Computed values

hydrogen-covered Si0.25Ge0.75 (001) surface with 2×1 periodicity, apart from the reaction site, reaction Si2H6(g) → SiH3* + SiH3* (dissociative adsorption) at the two atoms of one dimer (bare Si and bare Si), lateral cell area of 2.51 nm² / r2SCAN+rVV10 (remark: one random arrangement of the alloy) / length after reaction of the shorter of the two Si-Si bonds formed: 2.33 Å / Si–Si interatomic distance in the product geometry, longer of the two new bonds: 2.33 Å
2×1-reconstructed Si(001) with rebonded SB steps, otherwise H-terminated, reaction Si3H8(g) → Si3H7* + H* (dissociative adsorption) at two neighbouring rebonded atoms at a step's foot (bare Si and bare Si), lateral cell area of 4.73 nm² / r2SCAN+rVV10 / product-state bond length of the newly formed Si–Si bond: 2.34 Å / bond distance of the new H-Si bond in the product state: 1.49 Å
H-covered Si0.5Ge0.5(001)-2×1, strained to the lattice of Si (−2.0%), reaction SiH2(g) + H* → SiH3* (insertion in a surface bond) at a surface Si atom, 2.36 nm² cell / r2SCAN+rVV10 (remark: one random arrangement of the alloy) / product-state bond length of the newly formed Si–Si bond: 2.33 Å / bond distance of the new Si-H bond in the product state: 1.49 Å
clean Si(001)-2×1, with one Sn atom just under the site, reaction SiH4(g) → SiH3* + H* (dissociative adsorption) at the two atoms of one dimer (bare Si and bare Si), 2.36 nm² cell / r2SCAN+rVV10 / product-state bond length of the newly formed Si–Si bond: 2.34 Å / bond distance of the new H-Si bond in the product state: 1.49 Å
otherwise H-covered 4H-SiC(0001), reaction SiCl2(g) → SiCl2* (addition to dangling bonds; the Si atom bridges the two sites) at two neighbouring top atoms (bare Si and bare Si), lateral cell area of 0.98 nm² / r2SCAN+rVV10 / length after reaction of the shorter of the two Si-Si bonds formed: 2.52 Å / Si–Si interatomic distance in the product geometry, longer of the two new bonds: 2.52 Å
clean Si0.75Ge0.25(001)-(2×1) surface of a layer commensurate with the silicon lattice (−1.0% in-plane strain), reaction SiH2Cl2(g) → SiHCl2* + H* (dissociative adsorption) at the two atoms of one dimer (bare Si and bare Si), lateral cell area of 2.36 nm² / r2SCAN+rVV10 (remark: one random arrangement of the alloy) / product-state bond length of the newly formed Si–Si bond: 2.33 Å / bond distance of the new H-Si bond in the product state: 1.49 Å